Calculated properties

Within r²SCAN+rVV10, H (Pa-3, No. 205) is found to have an avg. Bader vol. (H) of 11.0 Å^3.
Sc2HfGe2 (P4/mbm, No. 127) was studied in DFT (r2SCAN), where its avg. Bader vol. (Sc) equals 11.8 Å^3, its avg. Bader vol. (Hf) equals 21.7 Å^3 and its avg. Bader vol. (Ge) equals 26.5 Å^3.
Within r²SCAN+rVV10, SbAs3Se6 (P21/m) is found to have an avg. Bader vol. (Sb) of 23.7 Å^3, an avg. Bader vol. (As) of 19.0 Å^3 and an avg. Bader vol. (Se) of 29.3 Å^3.
MgIn15Bi4 (P4/mmm, No. 123) was studied in r²SCAN+rVV10, where its avg. Bader vol. (Mg) equals 8.1 Å^3, its avg. Bader vol. (In) equals 26.9 Å^3 and its avg. Bader vol. (Bi) equals 33.2 Å^3.
Within r²SCAN+rVV10, Ba2MnAlTe5 (Cmc2_1, No. 36) is found to have an avg. Bader vol. (Ba) of 28.5 Å^3, an avg. Bader vol. (Mn) of 14.9 Å^3, an avg. Bader vol. (Al) of 8.5 Å^3 and an avg. Bader vol. (Te) of 45.4 Å^3.
Within DFT (r2SCAN), VNiAs2 (Pnma) is found to have an avg. Bader vol. (V) of 10.0 Å^3, an avg. Bader vol. (Ni) of 11.4 Å^3 and an avg. Bader vol. (As) of 17.5 Å^3.
Within DFT (r2SCAN), Ca3Ni2In5 (P4/mbm, No. 127) is found to have an avg. Bader vol. (Ca) of 14.7 Å^3, an avg. Bader vol. (Ni) of 18.6 Å^3 and an avg. Bader vol. (In) of 28.9 Å^3.
Within DFT (r2SCAN), Pd8Ge2As (C2/m, No. 12) is found to have an avg. Bader vol. (Pd) of 16.0 Å^3, an avg. Bader vol. (Ge) of 12.4 Å^3 and an avg. Bader vol. (As) of 14.4 Å^3.
C5H6ClNO5 (P-1, No. 2) was studied in r²SCAN+rVV10, where its avg. Bader vol. (C) equals 9.8 Å^3, its avg. Bader vol. (H) equals 4.2 Å^3, its avg. Bader vol. (O) equals 16.3 Å^3, its avg. Bader vol. (N) equals 12.2 Å^3 and its avg. Bader vol. (Cl) equals 5.5 Å^3.
Within DFT (r2SCAN), Hf2MnPt (P4/mmm) is found to have an avg. Bader vol. (Hf) of 13.6 Å^3, an avg. Bader vol. (Mn) of 17.1 Å^3 and an avg. Bader vol. (Pt) of 23.1 Å^3.
Within DFT (r2SCAN), SrCuNpSe4 (P21/m) is found to have an avg. Bader vol. (Sr) of 19.2 Å^3, an avg. Bader vol. (Cu) of 13.4 Å^3, an avg. Bader vol. (Np) of 20.9 Å^3 and an avg. Bader vol. (Se) of 29.8 Å^3.
SrCdCl4 (I4_1/a, No. 88) was studied in r²SCAN+rVV10, where its avg. Bader vol. (Sr) equals 18.3 Å^3, its avg. Bader vol. (Cd) equals 17.7 Å^3 and its avg. Bader vol. (Cl) equals 30.8 Å^3.